DFT results

Si$_{11}$As$_{4}$ (F$\bar{4}$3m, no. 216), wavelength: 850, thickness: 600, diameter: 5, bias: 1.2, gap: HSE06, bands: hse06, electron mobility: 1000, hole mobility: 120
functional: a device simulation on DFT inputs
remark: with an input set by hand
electron drift mobility in the photodiode: 1000.0 cm²/(V s)
hole drift mobility in the photodiode: 120.0 cm²/(V s)